| compound | system | method | remark | result |
|---|---|---|---|---|
| a-Ga2O3 | Ga atom (neighbours O at 1.82, 1.86, 1.92, 1.99 and 2.21 Å; nearest metal Ga at 3.09 Å; 4.5 Å from the defect) at an O vacancy (charge +1; the missing O was bonded to 3 Ga; nearest metals Ga at 1.8 Å, Ga at 1.8 Å, Ga at 2.8 Å, Ga at 3.1 Å and Ga at 3.6 Å) | HSE06 on r²SCAN geometries | a learned potential made the glass; this form is never the stable one in HSE06 | s contribution to the local spin moment in the PAW sphere 0.004 electrons; on-site p spin magnetisation within the PAW radius 0.003 electrons; d-projected spin population within the atomic PAW sphere 0.001 electrons |
| a-InGaZnO (In:Ga:Zn = 1:1:4) | O atom (neighbours Ga at 1.82 Å (which has 3 O), Ga at 1.89 Å (4 O), Zn at 2.03 Å (5 O); 2.74 Å from the defect) at an O vacancy (charge +1; the missing O was bonded to 1 In, 1 Ga and 1 Zn; nearest metals Ga at 1.7 Å, In at 2.1 Å, Zn at 2.4 Å, In at 3.5 Å and In at 3.5 Å) | r2SCAN meta-GGA | a learned potential made the glass; it may ionize in a larger cell; this form is never the stable one in HSE06 | s contribution to the local spin moment in the PAW sphere 0.010 electrons; on-site p spin magnetisation within the PAW radius 0.053 electrons |
| amorphous In-Ga-Zn oxide (In:Ga:Zn = 5:1:3) | In atom (neighbours O at 2.08, 2.12, 2.14, 2.16 and 2.20 Å; nearest metal Zn at 3.10 Å; 2.26 Å from the defect) at an O vacancy (charge +1; the missing O was bonded to 1 In, 1 Ga and 1 Zn; nearest metals Ga at 1.6 Å, Zn at 1.7 Å, In at 2.3 Å, Zn at 3.4 Å and In at 3.5 Å) | LAK on r²SCAN geometries | a learned potential made the glass; it may ionize in a larger cell; this form is never the stable one in HSE06 | s contribution to the local spin moment in the PAW sphere -0.002 electrons; on-site p spin magnetisation within the PAW radius -0.002 electrons; d-projected spin population within the atomic PAW sphere 0.003 electrons |
| melt-quenched amorphous InGaZnO4 (quench rate 3 K/ps) | H atom (neighbours Zn at 1.81 Å (which has 4 O), Zn at 1.94 Å (4 O); nearest O at 2.32 and 2.58 Å) with the most spin in its sphere at interstitial H (charge 0; as H on metal; nearest metals Zn at 1.8 Å, Zn at 1.9 Å, Ga at 2.5 Å, Zn at 2.8 Å and Ga at 3.2 Å) | r2SCAN meta-GGA | a learned potential made the glass; the structure isn't a minimum in HSE06; this form is never the stable one in HSE06 | s contribution to the local spin moment in the PAW sphere 0.202 electrons |
| a-InGaZnO (In:Ga:Zn = 1:1:2) | In atom (neighbours O at 2.03, 2.06, 2.13 and 2.14 Å; nearest metal Zn at 3.12 Å; 2.73 Å from the defect) at an O vacancy (charge +1; the missing O was bonded to 3 In and 1 Zn; nearest metals Zn at 1.9 Å, In at 2.1 Å, In at 2.4 Å, In at 2.7 Å and Zn at 3.6 Å) | r2SCAN meta-GGA | a learned potential made the glass; it may ionize in a larger cell; this form is never the stable one in HSE06 | s contribution to the local spin moment in the PAW sphere 0.005 electrons; on-site p spin magnetisation within the PAW radius -0.001 electrons; d-projected spin population within the atomic PAW sphere 0.001 electrons |
| amorphous In-Ga oxide (In:Ga = 1:1) | In atom (neighbours O at 2.15, 2.15, 2.16, 2.19, 2.25 and 2.27 Å; nearest metal Ga at 3.24 Å; 3.62 Å from the defect) at an O vacancy holding one H (charge 0; as H on metal; the missing O was bonded to 3 In and 1 Ga; nearest metals In at 1.6 Å, Ga at 2.2 Å, In at 2.3 Å, In at 3.3 Å and Ga at 3.6 Å) | LAK on r²SCAN geometries | a learned potential made the glass; this form is never the stable one in HSE06 | s contribution to the local spin moment in the PAW sphere 0.001 electrons; on-site p spin magnetisation within the PAW radius 0.001 electrons; d-projected spin population within the atomic PAW sphere 0.001 electrons |
| amorphous Ga-Zn mixed oxide with a molar Ga-to-Zn ratio of 2:1 | Zn atom (neighbours O at 1.92, 1.96, 1.97 and 1.98 Å; nearest metal Ga at 2.87 Å; 4.61 Å from the defect) at an O vacancy (charge +1; the missing O was bonded to 3 Ga; nearest metals Ga at 1.6 Å, Ga at 1.9 Å, Ga at 2.1 Å, Zn at 3.2 Å and Ga at 3.2 Å) | HSE06 on r²SCAN geometries | a learned potential made the glass; this form is never the stable one in HSE06 | s contribution to the local spin moment in the PAW sphere 0.002 electrons; on-site p spin magnetisation within the PAW radius 0.004 electrons; d-projected spin population within the atomic PAW sphere 0.003 electrons |
| a-InGaZnO (In:Ga:Zn = 1:3:2) | Ga atom (neighbours O at 1.87, 1.88 and 1.89 Å; H at 1.56 Å; nearest metal Ga at 2.97 Å; 1.56 Å from the defect) at an O vacancy holding two H (charge +1; as two H on metals; the missing O was bonded to 1 In, 1 Ga and 2 Zn; nearest metals Ga at 1.7 Å, Zn at 1.9 Å, Zn at 2.3 Å, In at 2.8 Å and Zn at 3.5 Å) | HSE06 on r²SCAN geometries | a learned potential made the glass; this form is never the stable one in HSE06 | s contribution to the local spin moment in the PAW sphere 0.004 electrons; on-site p spin magnetisation within the PAW radius 0.006 electrons; d-projected spin population within the atomic PAW sphere 0.002 electrons |
| amorphous Ga-Zn mixed oxide with a molar Ga-to-Zn ratio of 1:5 | O atom (neighbours Zn at 1.96 Å (which has 4 O), Zn at 1.98 Å (4 O), Zn at 1.99 Å (3 O), Zn at 2.09 Å (4 O); 3.19 Å from the defect) at an O vacancy holding one H (charge 0; as H on metal; the missing O was bonded to 5 Zn; nearest metals Zn at 2.0 Å, Zn at 2.2 Å, Zn at 2.2 Å, Zn at 2.4 Å and Zn at 2.4 Å) | LAK on r²SCAN geometries | a learned potential made the glass; it may ionize in a larger cell; this form is never the stable one in HSE06 | s contribution to the local spin moment in the PAW sphere 0.005 electrons; on-site p spin magnetisation within the PAW radius 0.030 electrons |
| amorphous Ga-Zn oxide (Ga:Zn = 1:1) | Ga atom (neighbours O at 1.83, 1.84 and 1.96 Å; nearest metal Zn at 3.01 Å; 1.69 Å from the defect) with the most spin in its sphere at an O vacancy (charge +1; the missing O was bonded to 1 Ga and 2 Zn; nearest metals Ga at 1.7 Å, Zn at 2.0 Å, Zn at 2.1 Å, Zn at 2.9 Å and Zn at 3.8 Å) | LAK on r²SCAN geometries | a learned potential made the glass; this form is never the stable one in HSE06 | s contribution to the local spin moment in the PAW sphere 0.118 electrons; on-site p spin magnetisation within the PAW radius 0.112 electrons; d-projected spin population within the atomic PAW sphere 0.003 electrons |
| amorphous In-Ga-Zn oxide (In:Ga:Zn = 1:3:6) | Zn atom (neighbours O at 1.90, 1.94, 2.02 and 2.04 Å; nearest metal Ga at 2.88 Å; 4.12 Å from the defect) at interstitial H (charge 0; as H on metal; nearest metals Zn at 1.7 Å, In at 2.3 Å, Zn at 2.5 Å, Ga at 2.6 Å and Ga at 3.2 Å) | HSE06 on r²SCAN geometries | a learned potential made the glass; the structure isn't a minimum in HSE06; this form is never the stable one in HSE06 | s contribution to the local spin moment in the PAW sphere 0.001 electrons; on-site p spin magnetisation within the PAW radius 0.006 electrons; d-projected spin population within the atomic PAW sphere 0.010 electrons |
| amorphous In-Zn oxide (In:Zn = 1:3) | In atom (neighbours O at 2.17, 2.23, 2.23, 2.25, 2.28 and 2.31 Å; nearest metal Zn at 2.89 Å; 4.71 Å from the defect) at an O vacancy (charge +1; the missing O was bonded to 1 In and 3 Zn; nearest metals In at 1.9 Å, Zn at 2.2 Å, Zn at 2.5 Å, Zn at 2.5 Å and In at 3.3 Å) | LAK on r²SCAN geometries | a learned potential made the glass; it may ionize in a larger cell; this form is never the stable one in HSE06 | s contribution to the local spin moment in the PAW sphere 0.008 electrons; on-site p spin magnetisation within the PAW radius 0.000 electrons; d-projected spin population within the atomic PAW sphere 0.000 electrons |
| a-InGaZnO (In:Ga:Zn = 5:1:6) | O atom (neighbours Zn at 1.98 Å (which has 5 O), In at 2.19 Å (4 O), In at 2.23 Å (6 O), In at 2.29 Å (5 O); 3.08 Å from the defect) at an O vacancy (charge +1; the missing O was bonded to 2 In and 2 Zn; nearest metals Zn at 2.0 Å, In at 2.0 Å, In at 2.1 Å, Zn at 2.2 Å and Zn at 3.1 Å) | r2SCAN meta-GGA | a learned potential made the glass; it may ionize in a larger cell; this form is never the stable one in HSE06 | s contribution to the local spin moment in the PAW sphere 0.007 electrons; on-site p spin magnetisation within the PAW radius 0.065 electrons |
| a-InGaZnO (In:Ga:Zn = 2:3:1) | Ga atom (neighbours O at 1.82, 1.84, 1.88 and 1.88 Å; nearest metal Zn at 3.01 Å; 2.92 Å from the defect) at interstitial H (charge 0; as H on metal; nearest metals Zn at 1.8 Å, Ga at 2.6 Å, Ga at 2.7 Å, Ga at 2.9 Å and Zn at 3.1 Å) | HSE06 on r²SCAN geometries | a learned potential made the glass; this form is never the stable one in HSE06 | s contribution to the local spin moment in the PAW sphere -0.001 electrons; on-site p spin magnetisation within the PAW radius -0.002 electrons; d-projected spin population within the atomic PAW sphere 0.000 electrons |
| amorphous In-Ga-Zn oxide (In:Ga:Zn = 1:4:1) | H atom (no metal; nearest O at 2.22 and 2.25 Å; H at 0.771 Å) at an O vacancy holding two H (charge +1; as H2; the missing O was bonded to 3 Ga; nearest metals Ga at 1.9 Å, Ga at 2.4 Å, Ga at 2.8 Å, Ga at 3.0 Å and Ga at 3.2 Å) | r2SCAN meta-GGA | a learned potential made the glass; this form is never the stable one in HSE06 | s contribution to the local spin moment in the PAW sphere 0.066 electrons |
| amorphous Ga-Zn oxide (Ga:Zn = 1:2) | Zn atom (neighbours O at 2.01, 2.01 and 2.13 Å; nearest metal Ga at 2.68 Å; 3.33 Å from the defect) at an O vacancy holding one H (charge 0; as H on metal; the missing O was bonded to 2 Ga and 2 Zn; nearest metals Ga at 1.8 Å, Zn at 2.6 Å, Zn at 2.8 Å, Zn at 3.3 Å and Ga at 3.4 Å) | HSE06 on r²SCAN geometries | a learned potential made the glass; this form is never the stable one in HSE06 | s contribution to the local spin moment in the PAW sphere 0.061 electrons; on-site p spin magnetisation within the PAW radius 0.053 electrons; d-projected spin population within the atomic PAW sphere 0.011 electrons |
| amorphous In-Zn mixed oxide with a molar In-to-Zn ratio of 5:1 | Zn atom (neighbours O at 1.98, 1.99, 2.09, 2.10 and 2.11 Å; nearest metal Zn at 2.86 Å; 4.25 Å from the defect) at an O vacancy holding two H (charge +1; as two H on metals; the missing O was bonded to 3 In; nearest metals In at 2.1 Å, In at 2.1 Å, In at 2.2 Å, Zn at 3.3 Å and Zn at 3.4 Å) | HSE06 on r²SCAN geometries | a learned potential made the glass; the structure isn't a minimum in HSE06; this form is never the stable one in HSE06 | s contribution to the local spin moment in the PAW sphere -0.004 electrons; on-site p spin magnetisation within the PAW radius 0.001 electrons; d-projected spin population within the atomic PAW sphere 0.016 electrons |
| a-InGaZnO (In:Ga:Zn = 1:2:1) | H atom (neighbours Ga at 1.57 Å (which has 4 O); nearest O at 2.29 and 2.64 Å) at an O vacancy holding one H (charge 0; as H on metal; the missing O was bonded to 1 In and 2 Ga; nearest metals In at 1.7 Å, Ga at 1.8 Å, In at 2.7 Å, Ga at 2.8 Å and Ga at 3.3 Å) | HSE06 on r²SCAN geometries | a learned potential made the glass; it may ionize in a larger cell; this form is never the stable one in HSE06 | s contribution to the local spin moment in the PAW sphere 0.004 electrons |
| amorphous In-Zn mixed oxide with a molar In-to-Zn ratio of 1:5 | O atom (neighbours Zn at 1.99 Å (which has 4 O), Zn at 2.00 Å (3 O), Zn at 2.01 Å (4 O), Zn at 2.15 Å (4 O); 2.68 Å from the defect) at an O vacancy (charge +1; the missing O was bonded to 4 Zn; nearest metals Zn at 1.8 Å, Zn at 2.1 Å, Zn at 2.3 Å, Zn at 2.6 Å and Zn at 3.6 Å) | HSE06 on r²SCAN geometries | a learned potential made the glass; it may ionize in a larger cell; this form is never the stable one in HSE06 | s contribution to the local spin moment in the PAW sphere 0.006 electrons; on-site p spin magnetisation within the PAW radius 0.035 electrons |
| amorphous In-Ga oxide (In:Ga = 3:1) | In atom (neighbours O at 2.11, 2.13, 2.24, 2.43, 2.63 and 2.63 Å; nearest metal Ga at 2.96 Å; 1.92 Å from the defect) with the most spin in its sphere at an O vacancy (charge +1; the missing O was bonded to 3 In and 1 Ga; nearest metals Ga at 1.7 Å, In at 1.9 Å, In at 2.4 Å, In at 3.2 Å and Ga at 3.4 Å) | r2SCAN meta-GGA | a learned potential made the glass; it may ionize in a larger cell; this form is never the stable one in HSE06 | s contribution to the local spin moment in the PAW sphere 0.090 electrons; on-site p spin magnetisation within the PAW radius 0.056 electrons; d-projected spin population within the atomic PAW sphere 0.005 electrons |
| a-InGaZnO (In:Ga:Zn = 3:1:2) | In atom (neighbours O at 2.08, 2.09, 2.09, 2.19 and 2.26 Å; nearest metal In at 3.14 Å; 4.9 Å from the defect) at an O vacancy (charge +1; the missing O was bonded to 2 In and 1 Ga; nearest metals Ga at 1.7 Å, In at 2.1 Å, In at 2.4 Å, Ga at 3.4 Å and Zn at 3.5 Å) | r2SCAN meta-GGA | a learned potential made the glass; this form is never the stable one in HSE06 | s contribution to the local spin moment in the PAW sphere 0.005 electrons; on-site p spin magnetisation within the PAW radius 0.004 electrons; d-projected spin population within the atomic PAW sphere 0.001 electrons |
| amorphous In-Ga-Zn oxide (In:Ga:Zn = 2:1:2) | In atom (neighbours O at 2.16, 2.20, 2.21 and 2.21 Å; nearest metal Zn at 3.07 Å; 1.97 Å from the defect) with the most spin in its sphere at an O vacancy (charge +1; the missing O was bonded to 3 In and 1 Zn; nearest metals In at 2.0 Å, Zn at 2.1 Å, In at 2.2 Å, In at 2.6 Å and Zn at 3.6 Å) | HSE06 on r²SCAN geometries | a learned potential made the glass; this form is never the stable one in HSE06 | s contribution to the local spin moment in the PAW sphere 0.134 electrons; on-site p spin magnetisation within the PAW radius 0.087 electrons; d-projected spin population within the atomic PAW sphere 0.004 electrons |
| amorphous Ga-Zn mixed oxide with a molar Ga-to-Zn ratio of 5:1 | Ga atom (neighbours O at 1.79, 1.83, 1.89 and 1.89 Å; nearest metal Ga at 3.00 Å; 4.53 Å from the defect) at an O vacancy holding one H (charge 0; as H on metal; the missing O was bonded to 2 Ga and 1 Zn; nearest metals Ga at 1.8 Å, Ga at 2.0 Å, Zn at 2.4 Å, Ga at 3.1 Å and Ga at 3.1 Å) | LAK on r²SCAN geometries | a learned potential made the glass; this form is never the stable one in HSE06 | s contribution to the local spin moment in the PAW sphere 0.003 electrons; on-site p spin magnetisation within the PAW radius 0.004 electrons; d-projected spin population within the atomic PAW sphere 0.001 electrons |
| a-InGaZnO (In:Ga:Zn = 3:1:1) | H atom (neighbours In at 1.72 Å (which has 4 O), In at 2.18 Å (4 O); nearest O at 2.11 and 2.61 Å) at an O vacancy holding one H (charge 0; as H on metal; the missing O was bonded to 3 In and 1 Ga; nearest metals Ga at 1.6 Å, In at 2.3 Å, In at 2.5 Å, In at 3.6 Å and Ga at 3.8 Å) | HSE06 on r²SCAN geometries | a learned potential made the glass; it may ionize in a larger cell; this form is never the stable one in HSE06 | s contribution to the local spin moment in the PAW sphere 0.021 electrons |
| amorphous In-Zn mixed oxide with a molar In-to-Zn ratio of 1:2 | O atom (neighbours Zn at 1.94 Å (which has 4 O), Zn at 1.95 Å (4 O), Zn at 2.02 Å (4 O), In at 2.30 Å (4 O); 3.5 Å from the defect) at an O vacancy (charge +1; the missing O was bonded to 1 In and 3 Zn; nearest metals In at 2.2 Å, Zn at 2.4 Å, Zn at 2.5 Å, Zn at 2.6 Å and Zn at 3.3 Å) | HSE06 on r²SCAN geometries | a learned potential made the glass; the structure isn't a minimum in HSE06; it may ionize in a larger cell; this form is never the stable one in HSE06 | s contribution to the local spin moment in the PAW sphere 0.008 electrons; on-site p spin magnetisation within the PAW radius 0.062 electrons |
| amorphous In-Zn mixed oxide with a molar In-to-Zn ratio of 1:1 | In atom (neighbours O at 2.14, 2.17, 2.19, 2.19, 2.20 and 2.32 Å; nearest metal Zn at 3.10 Å; 4.38 Å from the defect) at interstitial H (charge 0; as H on metal; nearest metals Zn at 1.7 Å, Zn at 1.9 Å, Zn at 2.5 Å, Zn at 3.1 Å and Zn at 3.1 Å) | r2SCAN meta-GGA | a learned potential made the glass; the structure isn't a minimum in HSE06; this form is never the stable one in HSE06 | s contribution to the local spin moment in the PAW sphere -0.001 electrons; on-site p spin magnetisation within the PAW radius 0.000 electrons; d-projected spin population within the atomic PAW sphere 0.001 electrons |
| amorphous In-Zn mixed oxide with a molar In-to-Zn ratio of 2:1 | H atom (neighbours In at 1.91 Å (which has 3 O), Zn at 1.99 Å (4 O), Zn at 2.07 Å (4 O); nearest O at 2.47 and 2.48 Å) at an O vacancy holding one H (charge 0; as H on metal; the missing O was bonded to 3 In; nearest metals In at 2.0 Å, In at 2.0 Å, In at 2.7 Å, In at 3.4 Å and In at 3.5 Å) | LAK on r²SCAN geometries | a learned potential made the glass; it may ionize in a larger cell; this form is never the stable one in HSE06 | s contribution to the local spin moment in the PAW sphere 0.011 electrons |
| amorphous In-Ga mixed oxide with a molar In-to-Ga ratio of 1:5 | O atom (neighbours Ga at 1.94 Å (which has 3 O), Ga at 1.97 Å (5 O), In at 2.22 Å (6 O), In at 2.34 Å (5 O); 2.84 Å from the defect) at an O vacancy (charge +1; the missing O was bonded to 1 In and 2 Ga; nearest metals Ga at 1.5 Å, Ga at 2.5 Å, In at 2.6 Å, In at 3.4 Å and Ga at 3.6 Å) | r2SCAN meta-GGA | a learned potential made the glass; this form is never the stable one in HSE06 | s contribution to the local spin moment in the PAW sphere 0.008 electrons; on-site p spin magnetisation within the PAW radius 0.043 electrons |
| a-InGaZnO (In:Ga:Zn = 4:2:3) | In atom (neighbours O at 2.08, 2.12, 2.12, 2.18 and 2.22 Å; nearest metal In at 3.21 Å; 4.5 Å from the defect) at an O vacancy (charge +1; the missing O was bonded to 3 In; nearest metals In at 2.1 Å, In at 2.1 Å, In at 2.5 Å, Zn at 2.9 Å and In at 3.3 Å) | r2SCAN meta-GGA | a learned potential made the glass; it may ionize in a larger cell; this form is never the stable one in HSE06 | s contribution to the local spin moment in the PAW sphere 0.007 electrons; on-site p spin magnetisation within the PAW radius 0.000 electrons; d-projected spin population within the atomic PAW sphere 0.000 electrons |
| a-InGaZnO (In:Ga:Zn = 2:2:1) | O atom (neighbours Ga at 1.83 Å (which has 4 O), In at 2.20 Å (6 O), In at 2.27 Å (6 O); H at 2.10 Å; 2.1 Å from the defect) at interstitial H (charge 0; as H on metal; nearest metals In at 2.3 Å, Ga at 2.3 Å, In at 2.4 Å, Ga at 2.4 Å and Ga at 2.9 Å) | LAK on r²SCAN geometries | a learned potential made the glass; this form is never the stable one in HSE06 | s contribution to the local spin moment in the PAW sphere 0.008 electrons; on-site p spin magnetisation within the PAW radius 0.119 electrons |
| a-InGaZnO (In:Ga:Zn = 3:2:1) | Ga atom (neighbours O at 1.84, 1.87 and 1.87 Å; nearest metal Ga at 3.17 Å; 1.9 Å from the defect) with the most spin in its sphere at an O vacancy (charge +1; the missing O was bonded to 1 In, 1 Ga and 1 Zn; nearest metals Ga at 1.9 Å, Zn at 2.5 Å, In at 2.6 Å, In at 3.1 Å and Ga at 3.4 Å) | r2SCAN meta-GGA | a learned potential made the glass; it may ionize in a larger cell; this form is never the stable one in HSE06 | s contribution to the local spin moment in the PAW sphere 0.128 electrons; on-site p spin magnetisation within the PAW radius 0.112 electrons; d-projected spin population within the atomic PAW sphere 0.003 electrons |
| amorphous In-Ga-Zn oxide (In:Ga:Zn = 4:1:1) | In atom (neighbours O at 2.04, 2.06, 2.20, 2.25, 2.43 and 2.45 Å; nearest metal Zn at 2.94 Å; 5.48 Å from the defect) at an O vacancy holding one H (charge 0; as H on metal; the missing O was bonded to 3 In and 1 Ga; nearest metals In at 1.8 Å, In at 1.9 Å, In at 2.5 Å, In at 3.3 Å and In at 3.4 Å) | r2SCAN meta-GGA | a learned potential made the glass; it may ionize in a larger cell; this form is never the stable one in HSE06 | s contribution to the local spin moment in the PAW sphere 0.002 electrons; on-site p spin magnetisation within the PAW radius 0.001 electrons; d-projected spin population within the atomic PAW sphere 0.001 electrons |